Computed values

HSE06 on r2SCAN geometries gives an O atom (bonded to 3 Zn; 3.43 Å from the defect) at an O vacancy (charge +2; the missing O was bonded to 1 Ga and 2 Zn; nearest metals Zn at 2.1 Å, Ga at 2.5 Å, Zn at 2.5 Å, Ga at 2.6 Å and Ga at 3.7 Å) in amorphous Ga-Zn oxide (Ga:Zn = 1:2) (remark: such values missed their lab check; a learned potential made the glass; the sign means little, as η is near 1) an electric quadrupole coupling constant C_Q of the O-17 nucleus of 3.44 MHz.

r2SCAN with semicore states predicts that an O atom (bonded to 3 In at 1.99 to 2.15 Å) in amorphous phase of InGaZnO4 (3 K/ps quench) (defect-free, melt-quenched sample 8) (remark: such values missed their lab check; a learned potential made the glass) has an electric quadrupole coupling constant C_Q of the O-17 nucleus of 4.75 MHz.

DFT-r2SCAN predicts that an O atom (bonded to 5 In at 2.18 to 2.44 Å) in amorphous In-Ga-Zn oxide (In:Ga:Zn = 2:2:1) (defect-free, quenched sample 2) (remark: such values missed their lab check; a learned potential made the glass) has an electric quadrupole coupling constant C_Q of the O-17 nucleus of 2.24 MHz and an EFG asymmetry parameter η of 0.47.

DFT-r2SCAN predicts that an O atom (bonded to 4 In at 2.15 to 2.32 Å) in amorphous In-Ga-Zn-O (In:Ga:Zn = 10:1:1) (defect-free, melt-quenched sample 2) (remark: such values missed their lab check; a learned potential made the glass) has an electric quadrupole coupling constant C_Q of the O-17 nucleus of 1.74 MHz and an EFG asymmetry parameter η of 0.50.

DFT-r2SCAN gives an O atom (bonded to 3 In; 2.08 Å from the defect) at interstitial H (charge -1; as a hydroxyl; nearest metals Zn at 2.3 Å, In at 2.4 Å, In at 2.7 Å, In at 2.8 Å and In at 3.0 Å) in amorphous In-Ga-Zn-O (In:Ga:Zn = 3:1:2) (remark: such values missed their lab check; a learned potential made the glass; metals trap two of the electrons, and in HSE06 such forms are almost never as stable as charge +1; includes a lasting rearrangement of the glass) an electric quadrupole coupling constant C_Q of the O-17 nucleus of 5.58 MHz and an EFG asymmetry parameter η of 0.17.

LAK on r2SCAN geometries gives an O atom (bonded to 4 In at 2.11 to 2.32 Å) in amorphous In-Ga oxide (In:Ga = 3:1) (defect-free, quenched sample 1) (remark: such values missed their lab check; a learned potential made the glass) an electric quadrupole coupling constant C_Q of the O-17 nucleus of -3.42 MHz.

DFT-r2SCAN predicts that an O atom (bonded to 3 In and 1 Zn; to 2 In and 1 Zn without the defect; 3.32 Å from the defect) at an O vacancy (charge +2; the missing O was bonded to 3 In and 1 Zn; nearest metals In at 2.1 Å, In at 2.4 Å, Zn at 2.5 Å, In at 2.8 Å and Zn at 3.1 Å) in amorphous In-Ga-Zn-O (In:Ga:Zn = 2:1:1) (remark: such values missed their lab check; a learned potential made the glass; includes a lasting rearrangement of the glass) has an electric quadrupole coupling constant C_Q of the O-17 nucleus of 3.86 MHz and an EFG asymmetry parameter η of 0.79.

HSE06 on r2SCAN geometries gives an O atom (bonded to 2 Ga and 2 Zn at 1.95 to 2.02 Å) in amorphous In-Ga-Zn-O (In:Ga:Zn = 1:4:1) (defect-free, melt-quenched sample 2) (remark: such values missed their lab check; a learned potential made the glass) an electric quadrupole coupling constant C_Q of the O-17 nucleus of 3.15 MHz.

DFT-r2SCAN gives an O atom (bonded to 2 Ga and 1 Zn at 1.80 to 2.02 Å) in amorphous gallium-zinc oxide (2:1 Ga:Zn) (defect-free, melt-quenched sample 1) (remark: such values missed their lab check; a learned potential made the glass) an electric quadrupole coupling constant C_Q of the O-17 nucleus of 4.92 MHz and an EFG asymmetry parameter η of 0.15.

DFT-r2SCAN predicts that an O atom (bonded to 1 In and 2 Ga; 3.87 Å from the defect) at an O vacancy holding two H (charge +2; as one H on metal and a hydroxyl; the missing O was bonded to 1 In, 1 Ga and 2 Zn; nearest metals Ga at 1.7 Å, Zn at 2.1 Å, Zn at 2.3 Å, In at 2.8 Å and Ga at 3.5 Å) in amorphous In-Ga-Zn oxide (In:Ga:Zn = 1:3:2) (remark: such values missed their lab check; a learned potential made the glass) has an electric quadrupole coupling constant C_Q of the O-17 nucleus of 4.32 MHz and an EFG asymmetry parameter η of 0.18.

HSE06 on r2SCAN geometries gives an O atom (bonded to 3 In and 1 Ga; 3.29 Å from the defect) at interstitial H (charge +1; as a hydroxyl; nearest metals In at 2.5 Å, In at 2.7 Å, In at 2.7 Å, In at 2.9 Å and Ga at 2.9 Å) in amorphous In-Ga-Zn-O (In:Ga:Zn = 3:2:1) (remark: such values missed their lab check; a learned potential made the glass) an electric quadrupole coupling constant C_Q of the O-17 nucleus of -3.43 MHz.

LAK on r2SCAN geometries gives an O atom (bonded to 2 In and 1 Zn at 1.92 to 2.06 Å) in amorphous In-Ga-Zn oxide (In:Ga:Zn = 5:1:3) (defect-free, quenched sample 4) (remark: such values missed their lab check; a learned potential made the glass) an electric quadrupole coupling constant C_Q of the O-17 nucleus of 4.26 MHz.

LAK on r2SCAN geometries predicts that an O atom (bonded to 1 In and 3 Zn; 2.74 Å from the defect) at interstitial H (charge -1; as a hydroxyl; nearest metals Zn at 2.4 Å, Zn at 2.5 Å, In at 2.6 Å, Zn at 2.7 Å and In at 2.9 Å) in amorphous indium-zinc oxide (1:5 In:Zn) (remark: such values missed their lab check; a learned potential made the glass; it may ionize in a larger cell; metals trap two of the electrons, and in HSE06 such forms are almost never as stable as charge +1) has an electric quadrupole coupling constant C_Q of the O-17 nucleus of 2.24 MHz.

DFT-r2SCAN predicts that an O atom (bonded to 1 In and 3 Zn; 3.24 Å from the defect) at an O vacancy holding one H (charge +1; as H on metal; the missing O was bonded to 1 In, 1 Ga and 1 Zn; nearest metals Ga at 2.0 Å, Zn at 2.3 Å, In at 2.7 Å, Zn at 3.3 Å and Zn at 3.5 Å) in amorphous In-Ga-Zn oxide (In:Ga:Zn = 1:3:6) (remark: such values missed their lab check; a learned potential made the glass; includes a lasting rearrangement of the glass) has an electric quadrupole coupling constant C_Q of the O-17 nucleus of 2.24 MHz and an EFG asymmetry parameter η of 0.76.

HSE06 on r2SCAN geometries gives an O atom (bonded to 4 Ga; 2.65 Å from the defect) at interstitial H (charge -1; as H on metal; nearest metals Ga at 1.5 Å, Ga at 2.7 Å, Ga at 2.9 Å, Ga at 3.1 Å and Ga at 3.4 Å) in amorphous Ga2O3 (remark: such values missed their lab check; a learned potential made the glass; usually not the lowest form at this charge) an electric quadrupole coupling constant C_Q of the O-17 nucleus of 1.75 MHz.

DFT-r2SCAN gives an O atom (bonded to 3 In; 2.64 Å from the defect) at an O vacancy holding one H (charge +1; as H on metal; the missing O was bonded to 1 In and 2 Ga; nearest metals Ga at 1.8 Å, In at 2.3 Å, Ga at 2.7 Å, In at 3.6 Å and In at 3.6 Å) in amorphous In-Ga-Zn oxide (In:Ga:Zn = 4:1:1) (remark: such values missed their lab check; a learned potential made the glass) an electric quadrupole coupling constant C_Q of the O-17 nucleus of 5.38 MHz and an EFG asymmetry parameter η of 0.32.

HSE06 on r2SCAN geometries predicts that an O atom (bonded to 1 In, 1 Ga and 1 Zn; 3.51 Å from the defect) at an O vacancy (charge +2; the missing O was bonded to 2 In, 1 Ga and 1 Zn; nearest metals Ga at 1.7 Å, Zn at 2.1 Å, In at 2.4 Å, In at 2.5 Å and In at 3.5 Å) in amorphous In-Ga-Zn-O (In:Ga:Zn = 2:3:1) (remark: such values missed their lab check; a learned potential made the glass; includes a lasting rearrangement of the glass) has an electric quadrupole coupling constant C_Q of the O-17 nucleus of 4.99 MHz.

LAK on r2SCAN geometries gives an O atom (bonded to 3 In; to 4 In without the defect; 3.47 Å from the defect) at an O vacancy (charge 0; the missing O was bonded to 3 In and 1 Zn; nearest metals In at 2.0 Å, In at 2.4 Å, Zn at 2.6 Å, In at 2.8 Å and Zn at 3.4 Å) in amorphous In-Zn oxide (In:Zn = 1:1) (remark: such values missed their lab check; a learned potential made the glass) an electric quadrupole coupling constant C_Q of the O-17 nucleus of 4.59 MHz.

DFT-r2SCAN predicts that an O atom (bonded to 2 In and 2 Zn; 3.42 Å from the defect) at an O vacancy holding one H (charge -1; as H on metal; the missing O was bonded to 1 In, 1 Ga and 2 Zn; nearest metals Zn at 1.9 Å, Ga at 1.9 Å, In at 2.2 Å, Zn at 2.3 Å and Zn at 3.4 Å) in amorphous In-Ga-Zn-O (In:Ga:Zn = 5:1:6) (remark: such values missed their lab check; a learned potential made the glass; it may ionize in a larger cell; metals trap two of the electrons, and in HSE06 such forms are almost never as stable as charge +1) has an electric quadrupole coupling constant C_Q of the O-17 nucleus of -2.64 MHz and an EFG asymmetry parameter η of 0.79.

HSE06 on r2SCAN geometries predicts that an O atom (bonded to 4 In; 3.23 Å from the defect) at an O vacancy (charge +2; the missing O was bonded to 2 In, 1 Ga and 1 Zn; nearest metals Zn at 1.8 Å, Ga at 2.5 Å, In at 2.6 Å, In at 2.7 Å and Zn at 3.5 Å) in amorphous In-Ga-Zn-O (In:Ga:Zn = 4:2:3) (remark: such values missed their lab check; a learned potential made the glass; the structure isn't a minimum in HSE06) has an electric quadrupole coupling constant C_Q of the O-17 nucleus of 1.31 MHz.

HSE06 on r2SCAN geometries predicts that an O atom (neighbours Ga at 1.88 Å (which has 4 O), Ga at 1.98 Å (4 O), Ga at 2.05 Å (5 O), Zn at 2.15 Å (4 O); 3.74 Å from the defect) at an O vacancy holding one H (charge -1; as H on metal; the missing O was bonded to 3 Ga; nearest metals Ga at 1.3 Å, Ga at 2.0 Å, Ga at 2.4 Å, Ga at 3.0 Å and Ga at 3.5 Å) in amorphous gallium-zinc oxide (5:1 Ga:Zn) (remark: such values missed their lab check; a learned potential made the glass; metals trap two of the electrons, and in HSE06 such forms are almost never as stable as charge +1) has an electric quadrupole coupling constant C_Q of the O-17 nucleus of 2.17 MHz and an EFG asymmetry parameter η of 0.65.